[r2SCAN] NaV2O5 (space group Pmmn), started as Pmn21: largest spin moment on one atom = 0.581 μB, energy relative to the Cmcm structure = -39.99 meV/atom
[PBE+U] tetragonal Co3Fe8O16Zn (space group P-4m2, No. 115): largest spin moment on one atom = 4.290 μB
[PBE+U] monoclinic CaCrO5Ta (space group C2/c, No. 15): largest spin moment on one atom = 2.870 μB
[HSE06] CdMnTe2 (space group R3m) (remark: not the ground state): largest spin moment on one atom = 4.525 μB
[PBE+U] orthorhombic Gd3O16V4Y (space group C222, No. 21): largest spin moment on one atom = 6.840 μB
[PBEsol] sigma-Ni2O7P2, -1% equibiaxial strain in (001) (remark: not the ground state): largest spin moment on one atom = 1.616 μB, energy relative to the unstrained cell = 1.534 meV/atom, mean in-plane stress, positive in tension = -2.155 GPa
[rev-vdW-DF2] monoclinic ClFeO (space group P2/c, No. 13), +0.5% uniaxial strain parallel to [100]: largest spin moment on one atom = 3.552 μB, energy relative to the unstrained cell = 0.107 meV/atom, uniaxial stress, positive in tension = 0.489 GPa
[r2SCAN] cubic LiNi (space group Pm-3m, No. 221), constrained to the LiAu lattice: largest spin moment on one atom = 0.773 μB
[r²SCAN+rVV10] rhombohedral AlCr2O6V (space group R3, No. 146), -2% equibiaxial strain in (0001) (remark: not the ground state): largest spin moment on one atom = 2.441 μB
[r2SCAN] monoclinic Ba3CoIrO6 (space group C2/c, No. 15): largest spin moment on one atom = 2.710 μB
[PBE] orthorhombic CaFeGeIn3 (space group Cmcm, No. 63): largest spin moment on one atom = 2.050 μB
[HSE06] orthorhombic CrO4Ti (space group Pmn2_1, No. 31), applied [010]–[001] shear of +0.75%: largest spin moment on one atom = 1.736 μB
[r2SCAN] monoclinic Ba3CaF16Mn4 (space group Cm, No. 8): largest spin moment on one atom = 4.620 μB
[PBE+U] monoclinic Bi3Fe4GdO12 (space group Pm, No. 6): largest spin moment on one atom = 6.840 μB
[PBE+U] monoclinic Bi2Co2Fe2O9 (space group P2_1/c, No. 14): largest spin moment on one atom = 4.270 μB
[PBE+U] KNa2Ni2F7 (space group I4/mmm): largest spin moment on one atom = 1.820 μB
[PBE+U] orthorhombic Bi3Co2O7 (space group Cmc2_1, No. 36): largest spin moment on one atom = 2.480 μB
[r2SCAN] monoclinic CdCrO10V3 (space group C2/m, No. 12): largest spin moment on one atom = 2.750 μB
[PBE] trigonal S2Se2TiV (space group P3m1, No. 156): largest spin moment on one atom = 1.036 μB
[PBE] tetragonal FeGaLa2O6 (space group P4/mmm, No. 123) (remark: doubtful): largest spin moment on one atom = 2.221 μB
[PBE] rhombohedral Ni2O6PtTe (space group R3, No. 146), -0.8% uniaxial strain parallel to [11-20]: largest spin moment on one atom = 1.545 μB, energy relative to the unstrained cell = 0.296 meV/atom, uniaxial stress, positive in tension = -0.933 GPa
[rSCAN] cubic CoF6K3 (space group Fm-3m, No. 225), +4.5% biaxial strain parallel to (001), zero out-of-plane strain: largest spin moment on one atom = 3.239 μB
[PBE] monoclinic Nb2NiO8Sn (space group C2/m, No. 12): largest spin moment on one atom = 1.577 μB
[PBE] orthorhombic AsRh3Sn2V2 (space group Pbam, No. 55): largest spin moment on one atom = 1.540 μB